DFT results

Q: What does r²SCAN on r²SCAN+rVV10 geometries give for the adsorbed product of the step O-H* + (O)2Hf(NMe2)2* → (O)3Hf(NMe2)* + HNMe2 (earlier: Hf(NMe2)4 binds at O-H and loses NMe2 as HNMe2, then the grafted group loses NMe2 as HNMe2 to another O-H) on hydroxylated m-HfO2(001) at a bridging OH coverage of 7.6 nm⁻² (coverage 0.95 per nm²) (remark: the product may have lower forms)?
A: The E_vac(with adsorbate) − E_vac(without adsorbate) is 0.06 eV.

Task: estimate the r²SCAN on r²SCAN+rVV10 geometries result for intact adsorbed SiMe3(NHSiMe3) on bare, unpassivated (110) GaAs (coverage 0.74 per nm²).
Answer: E_vac(with adsorbate) − E_vac(without adsorbate) -0.99 eV

Q: What does r²SCAN on r²SCAN+rVV10 geometries give for intact adsorbed AlEt3 on β-Si3N4(0001) with 6.0 F and 6.0 NH per nm² (coverage 0.67 per nm²) (remark: at best metastable, as a reacted form is lower)?
A: The E_vac(with adsorbate) − E_vac(without adsorbate) is 0.27 eV.

Q: What does r²SCAN on r²SCAN+rVV10 geometries give for the adsorbed product of the step O-In(acac)2* + H2O → O-In(OH)(acac)* + Hacac (earlier: In(acac)3 binds at O-H and loses acac as Hacac) on OH-terminated amorphous InGaZnO4 (6.9 OH nm⁻²) (coverage 0.86 per nm²) (remark: one small patch, and a learned potential made the glass; the surface is metastable, as it has a lower form; the product may have lower forms)?
A: The E_vac(with adsorbate) − E_vac(without adsorbate) is 0.18 eV.

Task: estimate the r²SCAN on r²SCAN+rVV10 geometries result for reacted SOCl2 (split into ClOS (on O and Zr) and Cl (on Zr)) on pristine monoclinic ZrO2(-111) (coverage 0.75 per nm²) (remark: other products may be lower).
Answer: E_vac(with adsorbate) − E_vac(without adsorbate) 0.25 eV

Task: estimate the r²SCAN on r²SCAN+rVV10 geometries result for the adsorbed product of the step O-H* + SiH2(NEt2)2 → O-SiH2(NEt2)* + HNEt2 on Si(100)-(2×1), with one OH and one H on each dimer, and every OH on the same side of the row (coverage 0.85 per nm²) (remark: the surface is metastable, as it has a lower form; the product may have lower forms).
Answer: E_vac(with adsorbate) − E_vac(without adsorbate) -0.39 eV

Task: estimate the r²SCAN on r²SCAN+rVV10 geometries result for reacted SiHMe3 (split into C3H9Si (on O) and OH (with O from the slab, with no bond to the surface)) on bare, unpassivated (111) Cu2O (coverage 0.81 per nm²) (remark: another termination may be more stable; the surface is metastable, as it has a lower form; includes a rearrangement of the slab; other products may be lower).
Answer: E_vac(with adsorbate) − E_vac(without adsorbate) -0.85 eV

Task: estimate the r²SCAN on r²SCAN+rVV10 geometries result for the adsorbed product of the step O-HfCl3* + H → O-HfCl2* + HCl (earlier: HfCl4 binds at O-H and loses Cl as HCl) on low-cristobalite SiO2 (101) facet terminated by single silanols at 4.9/nm² (coverage 0.61 per nm²) (remark: the product may have lower forms).
Answer: E_vac(with adsorbate) − E_vac(without adsorbate) 0.41 eV

Task: estimate the r²SCAN on r²SCAN+rVV10 geometries result for intact adsorbed WOCl4 on α-Al2O3 (0001) (hydroxylated, bridging OH: 15.3 nm⁻²) (coverage 0.73 per nm²) (remark: a bond of the surface opens).
Answer: E_vac(with adsorbate) − E_vac(without adsorbate) 1.44 eV

Q: What does r²SCAN on r²SCAN+rVV10 geometries give for reacted HCl (split into Cl (on Zn) and H (on S)) on zinc-blende ZnS(110), with one H2S for each top Zn, a third of them split into SH and H (coverage 0.82 per nm²) (remark: the surface is metastable, as it has a lower form; other products may be lower)?
A: The E_vac(with adsorbate) − E_vac(without adsorbate) is 0.15 eV.

Task: estimate the r²SCAN on r²SCAN+rVV10 geometries result for reacted RuO4 (split into ORu (on Ge and Si), 2 × O (on Ge and Si) and O (on Si)) on uncovered (100) face of Si0.5Ge0.5, reconstructed into asymmetric dimers with primitive (2×2) periodicity (coverage 0.82 per nm²) (remark: one random arrangement of the alloy; other products may be lower).
Answer: E_vac(with adsorbate) − E_vac(without adsorbate) 0.09 eV

Q: What does r²SCAN on r²SCAN+rVV10 geometries give for intact adsorbed HCl on bare anatase TiO2(101) (coverage 0.86 per nm²)?
A: The E_vac(with adsorbate) − E_vac(without adsorbate) is 0.03 eV.

Q: What does r²SCAN on r²SCAN+rVV10 geometries give for intact adsorbed AlMe3 on bare, unpassivated (10-10) GaN (coverage 1.01 per nm²) (remark: partly dissociated, with a bond stretched by over 18%; at best metastable, as a reacted form is lower)?
A: The E_vac(with adsorbate) − E_vac(without adsorbate) is -0.20 eV.

Task: estimate the r²SCAN on r²SCAN+rVV10 geometries result for reacted ClF3 (split into ClF2 (on In and O) and F (on In)) on clean bixbyite In2O3(111) surface (coverage 0.56 per nm²) (remark: other products may be lower).
Answer: E_vac(with adsorbate) − E_vac(without adsorbate) 0.19 eV

Q: What does r²SCAN on r²SCAN+rVV10 geometries give for intact adsorbed RuCp2 on clean Ge(100)-p(2×2) with buckled dimers (coverage 0.78 per nm²) (remark: partly dissociated, with a bond stretched by over 18%)?
A: The E_vac(with adsorbate) − E_vac(without adsorbate) is -1.08 eV.

Task: estimate the r²SCAN on r²SCAN+rVV10 geometries result for reacted NF3 (split into NO (with O from the slab, on La and O) and 3 × F (on La)) on bare hexagonal La2O3(0001) (coverage 0.83 per nm²) (remark: other products may be lower).
Answer: E_vac(with adsorbate) − E_vac(without adsorbate) 0.49 eV

Task: estimate the r²SCAN on r²SCAN+rVV10 geometries result for intact adsorbed EtSH on ZnO(0001) (wurtzite, hydroxylated, 5.6 bridging OH/nm²) (coverage 0.92 per nm²) (remark: the slab has an unscreened polarization field; at best metastable, as a reacted form is lower; a bond of the surface opens).
Answer: E_vac(with adsorbate) − E_vac(without adsorbate) 0.32 eV